Computed values

r2SCAN ΔSCF on r2SCAN+rVV10 geometries run on α-cristobalite SiO2(101) with 2.4 OSiMe3 and 2.4 OH per nm², C atom (in C5H2F6O2; bonded to 2 C and O) of reacted hexafluoroacetylacetone (enol) (turned into C6H5F6O2 (with CH3 from the slab, on Si)), coverage 0.61 per nm² (remark: not checked against measurements; one of several forms of this termination; other products may be lower) finished: C 1s ΔBE (ref. C in gas-phase hfacH, bonded to O and 2 C, bonds to non-H atoms 1.23, 1.43 and 1.54 Å) = -2.66 eV, initial-state part of the C 1s shift (relative to C bonded to O and 2 C in gaseous Hhfac, 1.23, 1.43 and 1.54 Å from its heavy neighbours) = -1.85 eV, final-state (screening) part of the C 1s shift (relative to C bonded to O and 2 C in gaseous Hhfac, 1.23, 1.43 and 1.54 Å from its heavy neighbours) = -0.81 eV